First-principles data

GGA-PBEsol gives LiCaP(10-10) surface (space group P-62m) (18.0 Å thick) an E_vac − E_CBM of 1.87 eV.
GGA-PBEsol predicts that In3PAsSb(010) surface (space group Imm2) (4.4 Å thick) has an E_vac − E_CBM of 3.85 eV.